Calculated properties

At the DFT (PBEsol) level, CdZn4Se3Te2 (space group Imm2) shows an average electron effective mass of 0.08 m_0.